Computed values

crystal  method  remark  result
AlP/Al0.5Ga0.5As0.75Sb0.25 on GaAs(001)  HSE06 + spin-orbit coupling  -  conduction band offset (Al<sub>0.5</sub>Ga<sub>0.5</sub>As<sub>0.75</sub>Sb<sub>0.25</sub> relative to AlP) 0.650 eV; valence band offset (AlP relative to Al<sub>0.5</sub>Ga<sub>0.5</sub>As<sub>0.75</sub>Sb<sub>0.25</sub>) -1.09 eV; calculated band gap E<sub>g</sub> of AlP 1.89 eV; calculated band gap E<sub>g</sub> of Al<sub>0.5</sub>Ga<sub>0.5</sub>As<sub>0.75</sub>Sb<sub>0.25</sub> 1.44 eV
interface of In<sub>0.125</sub>Ga<sub>0.875</sub>As<sub>0.125</sub>Sb<sub>0.875</sub> with InAlAs (In content 6.25%), strained to In<sub>0.55</sub>Ga<sub>0.45</sub>As (001)  HSE06 + spin-orbit coupling  -  conduction band offset (In<sub>0.0625</sub>Al<sub>0.9375</sub>As relative to In<sub>0.125</sub>Ga<sub>0.875</sub>As<sub>0.125</sub>Sb<sub>0.875</sub>) -0.0688 eV; valence band offset (In<sub>0.125</sub>Ga<sub>0.875</sub>As<sub>0.125</sub>Sb<sub>0.875</sub> relative to In<sub>0.0625</sub>Al<sub>0.9375</sub>As) 1.20 eV; calculated band gap E<sub>g</sub> of In<sub>0.125</sub>Ga<sub>0.875</sub>As<sub>0.125</sub>Sb<sub>0.875</sub> 0.518 eV; calculated band gap E<sub>g</sub> of In<sub>0.0625</sub>Al<sub>0.9375</sub>As 1.65 eV
interface of CdSe with HgZnTe (Hg content 50%), strained to ZnTe (001)  HSE06 + spin-orbit coupling  -  conduction band offset (Hg<sub>0.5</sub>Zn<sub>0.5</sub>Te relative to CdSe) 0.373 eV; valence band offset (CdSe relative to Hg<sub>0.5</sub>Zn<sub>0.5</sub>Te) -1.07 eV; calculated band gap E<sub>g</sub> of CdSe 1.38 eV; calculated band gap E<sub>g</sub> of Hg<sub>0.5</sub>Zn<sub>0.5</sub>Te 0.685 eV
interface of In<sub>0.1875</sub>Al<sub>0.125</sub>Ga<sub>0.6875</sub>As with Al<sub>0.125</sub>Ga<sub>0.875</sub>As<sub>0.6875</sub>Sb<sub>0.3125</sub>, strained to GaAs (001)  HSE06 + spin-orbit coupling  -  conduction band offset (Al<sub>0.125</sub>Ga<sub>0.875</sub>As<sub>0.6875</sub>Sb<sub>0.3125</sub> relative to In<sub>0.1875</sub>Al<sub>0.125</sub>Ga<sub>0.6875</sub>As) 0.229 eV; valence band offset (In<sub>0.1875</sub>Al<sub>0.125</sub>Ga<sub>0.6875</sub>As relative to Al<sub>0.125</sub>Ga<sub>0.875</sub>As<sub>0.6875</sub>Sb<sub>0.3125</sub>) -0.403 eV; calculated band gap E<sub>g</sub> of In<sub>0.1875</sub>Al<sub>0.125</sub>Ga<sub>0.6875</sub>As 1.23 eV; calculated band gap E<sub>g</sub> of Al<sub>0.125</sub>Ga<sub>0.875</sub>As<sub>0.6875</sub>Sb<sub>0.3125</sub> 1.06 eV
In0.125Ga0.875As/AlAs on In0.125Ga0.875As(001)  HSE06 + spin-orbit coupling  -  conduction band offset (AlAs relative to In<sub>0.125</sub>Ga<sub>0.875</sub>As) 0.312 eV; valence band offset (In<sub>0.125</sub>Ga<sub>0.875</sub>As relative to AlAs) 0.570 eV; calculated band gap E<sub>g</sub> of In<sub>0.125</sub>Ga<sub>0.875</sub>As 1.05 eV; calculated band gap E<sub>g</sub> of AlAs 1.93 eV
interface of β-(In0.125Ga0.875)2O3 with β-Al1.25In0.25Ga0.5O3, strained to β-(In0.125Ga0.875)2O3 (010)  a dielectric-dependent hybrid + spin-orbit coupling  -  conduction band offset (β-Al1.25In0.25Ga0.5O3 relative to β-(In0.125Ga0.875)2O3) 0.925 eV; calculated band gap E<sub>g</sub> of β-(In0.125Ga0.875)2O3 4.75 eV; calculated band gap E<sub>g</sub> of β-Al<sub>1.25</sub>In<sub>0.25</sub>Ga<sub>0.5</sub>O<sub>3</sub> 5.76 eV
In0.625Ga0.375As0.5625P0.4375/In0.3125Al0.6875As on InP(001)  HSE06 + spin-orbit coupling  -  conduction band offset (In<sub>0.3125</sub>Al<sub>0.6875</sub>As relative to In<sub>0.625</sub>Ga<sub>0.375</sub>As<sub>0.5625</sub>P<sub>0.4375</sub>) 0.648 eV; valence band offset (In<sub>0.625</sub>Ga<sub>0.375</sub>As<sub>0.5625</sub>P<sub>0.4375</sub> relative to In<sub>0.3125</sub>Al<sub>0.6875</sub>As) 0.146 eV; calculated band gap E<sub>g</sub> of In<sub>0.625</sub>Ga<sub>0.375</sub>As<sub>0.5625</sub>P<sub>0.4375</sub> 0.915 eV; calculated band gap E<sub>g</sub> of In<sub>0.3125</sub>Al<sub>0.6875</sub>As 1.71 eV
interface of SiGe (Ge content 15.625%) with SiGe (Ge content 18.75%), strained to Si<sub>0.75</sub>Ge<sub>0.25</sub> (001)  HSE06 + spin-orbit coupling  -  conduction band offset (Si<sub>0.8125</sub>Ge<sub>0.1875</sub> relative to Si<sub>0.84375</sub>Ge<sub>0.15625</sub>) 0.0176 eV; valence band offset (Si<sub>0.84375</sub>Ge<sub>0.15625</sub> relative to Si<sub>0.8125</sub>Ge<sub>0.1875</sub>) -0.0199 eV; calculated band gap E<sub>g</sub> of Si<sub>0.84375</sub>Ge<sub>0.15625</sub> 1.01 eV; calculated band gap E<sub>g</sub> of Si<sub>0.8125</sub>Ge<sub>0.1875</sub> 1.01 eV
interface of GaAsSb (Sb content 75%) with GaAs, strained to In<sub>0.3125</sub>Ga<sub>0.6875</sub>As (001)  HSE06 + spin-orbit coupling  -  conduction band offset (GaAs relative to GaAs<sub>0.25</sub>Sb<sub>0.75</sub>) -0.378 eV; valence band offset (GaAs<sub>0.25</sub>Sb<sub>0.75</sub> relative to GaAs) 0.640 eV; calculated band gap E<sub>g</sub> of GaAs<sub>0.25</sub>Sb<sub>0.75</sub> 0.692 eV; calculated band gap E<sub>g</sub> of GaAs 0.954 eV
interface of β-(In<sub>0.125</sub>Ga<sub>0.875</sub>)<sub>2</sub>O<sub>3</sub> with β-(Al<sub>0.75</sub>Ga<sub>0.25</sub>)<sub>2</sub>O<sub>3</sub>, strained to β-Al<sub>0.25</sub>Ga<sub>1.75</sub>O<sub>3</sub> (010)  a dielectric-dependent hybrid + spin-orbit coupling  -  conduction band offset (β-(Al0.75Ga0.25)2O3 relative to β-(In0.125Ga0.875)2O3) 1.72 eV; calculated band gap E<sub>g</sub> of β-(In0.125Ga0.875)2O3 4.88 eV; calculated band gap E<sub>g</sub> of β-(Al0.75Ga0.25)2O3 6.71 eV
interface of GeSn (Sn content 12.5%) with SiSn (Sn content 12.5%), strained to Si<sub>0.25</sub>Ge<sub>0.75</sub> (110)  HSE06 + spin-orbit coupling  -  conduction band offset (Si<sub>0.875</sub>Sn<sub>0.125</sub> relative to Ge<sub>0.875</sub>Sn<sub>0.125</sub>) -0.0700 eV; valence band offset (Ge<sub>0.875</sub>Sn<sub>0.125</sub> relative to Si<sub>0.875</sub>Sn<sub>0.125</sub>) 0.772 eV; calculated band gap E<sub>g</sub> of Ge<sub>0.875</sub>Sn<sub>0.125</sub> 0.142 eV; calculated band gap E<sub>g</sub> of Si<sub>0.875</sub>Sn<sub>0.125</sub> 0.845 eV
In0.25Ga0.75As0.1875Sb0.8125/In0.1875Al0.8125As0.125Sb0.875 on GaSb(001)  HSE06 + spin-orbit coupling  -  conduction band offset (In<sub>0.1875</sub>Al<sub>0.8125</sub>As<sub>0.125</sub>Sb<sub>0.875</sub> relative to In<sub>0.25</sub>Ga<sub>0.75</sub>As<sub>0.1875</sub>Sb<sub>0.8125</sub>) 0.758 eV; valence band offset (In<sub>0.25</sub>Ga<sub>0.75</sub>As<sub>0.1875</sub>Sb<sub>0.8125</sub> relative to In<sub>0.1875</sub>Al<sub>0.8125</sub>As<sub>0.125</sub>Sb<sub>0.875</sub>) 0.316 eV; calculated band gap E<sub>g</sub> of In<sub>0.25</sub>Ga<sub>0.75</sub>As<sub>0.1875</sub>Sb<sub>0.8125</sub> 0.335 eV; calculated band gap E<sub>g</sub> of In<sub>0.1875</sub>Al<sub>0.8125</sub>As<sub>0.125</sub>Sb<sub>0.875</sub> 1.41 eV
In0.125Ga0.875As0.125Sb0.875/Al0.4375Ga0.5625Sb on GaSb(001)  HSE06 + spin-orbit coupling  -  conduction band offset (Al<sub>0.4375</sub>Ga<sub>0.5625</sub>Sb relative to In<sub>0.125</sub>Ga<sub>0.875</sub>As<sub>0.125</sub>Sb<sub>0.875</sub>) 0.552 eV; valence band offset (In<sub>0.125</sub>Ga<sub>0.875</sub>As<sub>0.125</sub>Sb<sub>0.875</sub> relative to Al<sub>0.4375</sub>Ga<sub>0.5625</sub>Sb) 0.164 eV; calculated band gap E<sub>g</sub> of In<sub>0.125</sub>Ga<sub>0.875</sub>As<sub>0.125</sub>Sb<sub>0.875</sub> 0.404 eV; calculated band gap E<sub>g</sub> of Al<sub>0.4375</sub>Ga<sub>0.5625</sub>Sb 1.12 eV
interface of HgZnTe (Hg content 68.75%) with HgZnTe (Hg content 6.25%), strained to Zn<sub>0.875</sub>Cd<sub>0.125</sub>Te (001)  HSE06 + spin-orbit coupling  -  conduction band offset (Hg<sub>0.0625</sub>Zn<sub>0.9375</sub>Te relative to Hg<sub>0.6875</sub>Zn<sub>0.3125</sub>Te) 1.12 eV; valence band offset (Hg<sub>0.6875</sub>Zn<sub>0.3125</sub>Te relative to Hg<sub>0.0625</sub>Zn<sub>0.9375</sub>Te) 0.381 eV; calculated band gap E<sub>g</sub> of Hg<sub>0.6875</sub>Zn<sub>0.3125</sub>Te 0.242 eV; calculated band gap E<sub>g</sub> of Hg<sub>0.0625</sub>Zn<sub>0.9375</sub>Te 1.74 eV
interface of InAsP (P content 68.75%) with InAlP (In content 68.75%), strained to InP (001)  HSE06 + spin-orbit coupling  -  conduction band offset (In<sub>0.6875</sub>Al<sub>0.3125</sub>P relative to InAs<sub>0.3125</sub>P<sub>0.6875</sub>) 0.567 eV; valence band offset (InAs<sub>0.3125</sub>P<sub>0.6875</sub> relative to In<sub>0.6875</sub>Al<sub>0.3125</sub>P) 0.248 eV; calculated band gap E<sub>g</sub> of InAs<sub>0.3125</sub>P<sub>0.6875</sub> 1.02 eV; calculated band gap E<sub>g</sub> of In<sub>0.6875</sub>Al<sub>0.3125</sub>P 1.83 eV
InAs/AlAs0.25Sb0.75 on InP(001)  HSE06 + spin-orbit coupling  -  conduction band offset (AlAs<sub>0.25</sub>Sb<sub>0.75</sub> relative to InAs) 1.05 eV; valence band offset (InAs relative to AlAs<sub>0.25</sub>Sb<sub>0.75</sub>) -0.109 eV; calculated band gap E<sub>g</sub> of InAs 0.319 eV; calculated band gap E<sub>g</sub> of AlAs<sub>0.25</sub>Sb<sub>0.75</sub> 1.26 eV
interface of SiGe (Ge content 6.25%) with SiGe (Ge content 62.5%), strained to Si<sub>0.625</sub>Ge<sub>0.375</sub> (001)  HSE06 + spin-orbit coupling  -  conduction band offset (Si<sub>0.375</sub>Ge<sub>0.625</sub> relative to Si<sub>0.9375</sub>Ge<sub>0.0625</sub>) 0.419 eV; valence band offset (Si<sub>0.9375</sub>Ge<sub>0.0625</sub> relative to Si<sub>0.375</sub>Ge<sub>0.625</sub>) -0.435 eV; calculated band gap E<sub>g</sub> of Si<sub>0.9375</sub>Ge<sub>0.0625</sub> 0.892 eV; calculated band gap E<sub>g</sub> of Si<sub>0.375</sub>Ge<sub>0.625</sub> 0.876 eV
interface of In<sub>0.875</sub>Ga<sub>0.125</sub>As<sub>0.4375</sub>P<sub>0.5625</sub> with AlAs, strained to In<sub>0.25</sub>Ga<sub>0.75</sub>As (001)  HSE06 + spin-orbit coupling  -  conduction band offset (AlAs relative to In<sub>0.875</sub>Ga<sub>0.125</sub>As<sub>0.4375</sub>P<sub>0.5625</sub>) 0.506 eV; valence band offset (In<sub>0.875</sub>Ga<sub>0.125</sub>As<sub>0.4375</sub>P<sub>0.5625</sub> relative to AlAs) 0.375 eV; calculated band gap E<sub>g</sub> of In<sub>0.875</sub>Ga<sub>0.125</sub>As<sub>0.4375</sub>P<sub>0.5625</sub> 0.962 eV; calculated band gap E<sub>g</sub> of AlAs 1.84 eV
interface of InAsP (P content 56.25%) with In<sub>0.875</sub>Ga<sub>0.125</sub>As<sub>0.125</sub>P<sub>0.875</sub>, strained to InP (001)  HSE06 + spin-orbit coupling  -  conduction band offset (In<sub>0.875</sub>Ga<sub>0.125</sub>As<sub>0.125</sub>P<sub>0.875</sub> relative to InAs<sub>0.4375</sub>P<sub>0.5625</sub>) 0.155 eV; valence band offset (InAs<sub>0.4375</sub>P<sub>0.5625</sub> relative to In<sub>0.875</sub>Ga<sub>0.125</sub>As<sub>0.125</sub>P<sub>0.875</sub>) 0.188 eV; calculated band gap E<sub>g</sub> of InAs<sub>0.4375</sub>P<sub>0.5625</sub> 0.896 eV; calculated band gap E<sub>g</sub> of In<sub>0.875</sub>Ga<sub>0.125</sub>As<sub>0.125</sub>P<sub>0.875</sub> 1.24 eV
interface of GaAsSb (Sb content 75%) with Al<sub>0.4375</sub>Ga<sub>0.5625</sub>As<sub>0.4375</sub>Sb<sub>0.5625</sub>, strained to InP (001)  HSE06 + spin-orbit coupling  -  conduction band offset (Al<sub>0.4375</sub>Ga<sub>0.5625</sub>As<sub>0.4375</sub>Sb<sub>0.5625</sub> relative to GaAs<sub>0.25</sub>Sb<sub>0.75</sub>) 0.280 eV; valence band offset (GaAs<sub>0.25</sub>Sb<sub>0.75</sub> relative to Al<sub>0.4375</sub>Ga<sub>0.5625</sub>As<sub>0.4375</sub>Sb<sub>0.5625</sub>) 0.370 eV; calculated band gap E<sub>g</sub> of GaAs<sub>0.25</sub>Sb<sub>0.75</sub> 0.634 eV; calculated band gap E<sub>g</sub> of Al<sub>0.4375</sub>Ga<sub>0.5625</sub>As<sub>0.4375</sub>Sb<sub>0.5625</sub> 1.28 eV
In0.5Ga0.5Sb/In0.25Al0.75As0.25Sb0.75 on In0.25Al0.75Sb(001)  HSE06 + spin-orbit coupling  -  conduction band offset (In<sub>0.25</sub>Al<sub>0.75</sub>As<sub>0.25</sub>Sb<sub>0.75</sub> relative to In<sub>0.5</sub>Ga<sub>0.5</sub>Sb) 0.558 eV; valence band offset (In<sub>0.5</sub>Ga<sub>0.5</sub>Sb relative to In<sub>0.25</sub>Al<sub>0.75</sub>As<sub>0.25</sub>Sb<sub>0.75</sub>) 0.385 eV; calculated band gap E<sub>g</sub> of In<sub>0.5</sub>Ga<sub>0.5</sub>Sb 0.271 eV; calculated band gap E<sub>g</sub> of In<sub>0.25</sub>Al<sub>0.75</sub>As<sub>0.25</sub>Sb<sub>0.75</sub> 1.21 eV
interface of ZnCdTe (Zn content 50%) with ZnCdTe (Zn content 62.5%), strained to Zn<sub>0.5</sub>Cd<sub>0.5</sub>Te (001)  HSE06 + spin-orbit coupling  -  conduction band offset (Zn<sub>0.625</sub>Cd<sub>0.375</sub>Te relative to Zn<sub>0.5</sub>Cd<sub>0.5</sub>Te) 0.0431 eV; valence band offset (Zn<sub>0.5</sub>Cd<sub>0.5</sub>Te relative to Zn<sub>0.625</sub>Cd<sub>0.375</sub>Te) -0.0341 eV; calculated band gap E<sub>g</sub> of Zn<sub>0.5</sub>Cd<sub>0.5</sub>Te 1.56 eV; calculated band gap E<sub>g</sub> of Zn<sub>0.625</sub>Cd<sub>0.375</sub>Te 1.56 eV
interface of In<sub>0.5</sub>Al<sub>0.125</sub>Ga<sub>0.375</sub>As with InGaP (In content 62.5%), strained to InP (001)  HSE06 + spin-orbit coupling  -  conduction band offset (In<sub>0.625</sub>Ga<sub>0.375</sub>P relative to In<sub>0.5</sub>Al<sub>0.125</sub>Ga<sub>0.375</sub>As) 0.284 eV; valence band offset (In<sub>0.5</sub>Al<sub>0.125</sub>Ga<sub>0.375</sub>As relative to In<sub>0.625</sub>Ga<sub>0.375</sub>P) 0.225 eV; calculated band gap E<sub>g</sub> of In<sub>0.5</sub>Al<sub>0.125</sub>Ga<sub>0.375</sub>As 0.825 eV; calculated band gap E<sub>g</sub> of In<sub>0.625</sub>Ga<sub>0.375</sub>P 1.33 eV
interface of In<sub>0.125</sub>Ga<sub>0.875</sub>As<sub>0.8125</sub>P<sub>0.1875</sub> with In<sub>0.4375</sub>Al<sub>0.5625</sub>As<sub>0.1875</sub>P<sub>0.8125</sub>, strained to GaAs (001)  HSE06 + spin-orbit coupling  -  conduction band offset (In<sub>0.4375</sub>Al<sub>0.5625</sub>As<sub>0.1875</sub>P<sub>0.8125</sub> relative to In<sub>0.125</sub>Ga<sub>0.875</sub>As<sub>0.8125</sub>P<sub>0.1875</sub>) 0.197 eV; valence band offset (In<sub>0.125</sub>Ga<sub>0.875</sub>As<sub>0.8125</sub>P<sub>0.1875</sub> relative to In<sub>0.4375</sub>Al<sub>0.5625</sub>As<sub>0.1875</sub>P<sub>0.8125</sub>) 0.607 eV; calculated band gap E<sub>g</sub> of In<sub>0.125</sub>Ga<sub>0.875</sub>As<sub>0.8125</sub>P<sub>0.1875</sub> 1.30 eV; calculated band gap E<sub>g</sub> of In<sub>0.4375</sub>Al<sub>0.5625</sub>As<sub>0.1875</sub>P<sub>0.8125</sub> 2.11 eV
interface of InGaSb (In content 31.25%) with In<sub>0.3125</sub>Al<sub>0.6875</sub>As<sub>0.5625</sub>Sb<sub>0.4375</sub>, strained to In<sub>0.125</sub>Al<sub>0.875</sub>Sb (001)  HSE06 + spin-orbit coupling  -  conduction band offset (In<sub>0.3125</sub>Al<sub>0.6875</sub>As<sub>0.5625</sub>Sb<sub>0.4375</sub> relative to In<sub>0.3125</sub>Ga<sub>0.6875</sub>Sb) 0.238 eV; valence band offset (In<sub>0.3125</sub>Ga<sub>0.6875</sub>Sb relative to In<sub>0.3125</sub>Al<sub>0.6875</sub>As<sub>0.5625</sub>Sb<sub>0.4375</sub>) 0.458 eV; calculated band gap E<sub>g</sub> of In<sub>0.3125</sub>Ga<sub>0.6875</sub>Sb 0.299 eV; calculated band gap E<sub>g</sub> of In<sub>0.3125</sub>Al<sub>0.6875</sub>As<sub>0.5625</sub>Sb<sub>0.4375</sub> 0.995 eV
Si0.28125Ge0.71875/Si on Si0.71875Ge0.28125(001)  HSE06 + spin-orbit coupling  -  conduction band offset (Si relative to Si<sub>0.28125</sub>Ge<sub>0.71875</sub>) -0.436 eV; valence band offset (Si<sub>0.28125</sub>Ge<sub>0.71875</sub> relative to Si) 0.611 eV; calculated band gap E<sub>g</sub> of Si<sub>0.28125</sub>Ge<sub>0.71875</sub> 0.765 eV; calculated band gap E<sub>g</sub> of Si 0.940 eV
interface of In<sub>0.375</sub>Al<sub>0.625</sub>P<sub>0.9375</sub>Sb<sub>0.0625</sub> with ZnSTe (Te content 56.25%), strained to GaAs (110)  HSE06 + spin-orbit coupling  this method failed a lab check: barrier for electrons  conduction band offset (ZnS<sub>0.4375</sub>Te<sub>0.5625</sub> relative to In<sub>0.375</sub>Al<sub>0.625</sub>P<sub>0.9375</sub>Sb<sub>0.0625</sub>) 0.296 eV
Hg0.6875Zn0.1875Cd0.125S0.1875Te0.8125/Hg0.375Cd0.625Se0.5625Te0.4375 on CdTe(001)  HSE06 + spin-orbit coupling  -  conduction band offset (Hg<sub>0.375</sub>Cd<sub>0.625</sub>Se<sub>0.5625</sub>Te<sub>0.4375</sub> relative to Hg<sub>0.6875</sub>Zn<sub>0.1875</sub>Cd<sub>0.125</sub>S<sub>0.1875</sub>Te<sub>0.8125</sub>) 0.0610 eV; valence band offset (Hg<sub>0.6875</sub>Zn<sub>0.1875</sub>Cd<sub>0.125</sub>S<sub>0.1875</sub>Te<sub>0.8125</sub> relative to Hg<sub>0.375</sub>Cd<sub>0.625</sub>Se<sub>0.5625</sub>Te<sub>0.4375</sub>) 0.228 eV; calculated band gap E<sub>g</sub> of Hg<sub>0.6875</sub>Zn<sub>0.1875</sub>Cd<sub>0.125</sub>S<sub>0.1875</sub>Te<sub>0.8125</sub> 0.127 eV; calculated band gap E<sub>g</sub> of Hg<sub>0.375</sub>Cd<sub>0.625</sub>Se<sub>0.5625</sub>Te<sub>0.4375</sub> 0.416 eV
interface of ZnCdTe (Zn content 18.75%) with CdMgTe (Cd content 12.5%), strained to Zn<sub>0.125</sub>Cd<sub>0.875</sub>Te (001)  HSE06 + spin-orbit coupling  -  conduction band offset (Cd<sub>0.125</sub>Mg<sub>0.875</sub>Te relative to Zn<sub>0.1875</sub>Cd<sub>0.8125</sub>Te) 0.763 eV; valence band offset (Zn<sub>0.1875</sub>Cd<sub>0.8125</sub>Te relative to Cd<sub>0.125</sub>Mg<sub>0.875</sub>Te) 0.602 eV; calculated band gap E<sub>g</sub> of Zn<sub>0.1875</sub>Cd<sub>0.8125</sub>Te 1.33 eV; calculated band gap E<sub>g</sub> of Cd<sub>0.125</sub>Mg<sub>0.875</sub>Te 2.69 eV
interface of SiGe (Ge content 62.5%) with GeSn (Sn content 12.5%), strained to Si<sub>0.25</sub>Ge<sub>0.75</sub> (001)  HSE06 + spin-orbit coupling  -  conduction band offset (Ge<sub>0.875</sub>Sn<sub>0.125</sub> relative to Si<sub>0.375</sub>Ge<sub>0.625</sub>) 0.0655 eV; valence band offset (Si<sub>0.375</sub>Ge<sub>0.625</sub> relative to Ge<sub>0.875</sub>Sn<sub>0.125</sub>) -0.595 eV; calculated band gap E<sub>g</sub> of Si<sub>0.375</sub>Ge<sub>0.625</sub> 0.869 eV
interface of InGaAs (In content 75%) with In<sub>0.25</sub>Al<sub>0.75</sub>As<sub>0.625</sub>Sb<sub>0.375</sub>, strained to InP (001)  HSE06 + spin-orbit coupling  -  conduction band offset (In<sub>0.25</sub>Al<sub>0.75</sub>As<sub>0.625</sub>Sb<sub>0.375</sub> relative to In<sub>0.75</sub>Ga<sub>0.25</sub>As) 1.10 eV; valence band offset (In<sub>0.75</sub>Ga<sub>0.25</sub>As relative to In<sub>0.25</sub>Al<sub>0.75</sub>As<sub>0.625</sub>Sb<sub>0.375</sub>) -0.0490 eV; calculated band gap E<sub>g</sub> of In<sub>0.75</sub>Ga<sub>0.25</sub>As 0.448 eV; calculated band gap E<sub>g</sub> of In<sub>0.25</sub>Al<sub>0.75</sub>As<sub>0.625</sub>Sb<sub>0.375</sub> 1.50 eV
interface of InGaAs (In content 37.5%) with AlAsSb (Sb content 25%), strained to In<sub>0.25</sub>Al<sub>0.75</sub>As (001)  HSE06 + spin-orbit coupling  -  conduction band offset (AlAs<sub>0.75</sub>Sb<sub>0.25</sub> relative to In<sub>0.375</sub>Ga<sub>0.625</sub>As) 0.609 eV; valence band offset (In<sub>0.375</sub>Ga<sub>0.625</sub>As relative to AlAs<sub>0.75</sub>Sb<sub>0.25</sub>) 0.239 eV; calculated band gap E<sub>g</sub> of In<sub>0.375</sub>Ga<sub>0.625</sub>As 0.764 eV; calculated band gap E<sub>g</sub> of AlAs<sub>0.75</sub>Sb<sub>0.25</sub> 1.61 eV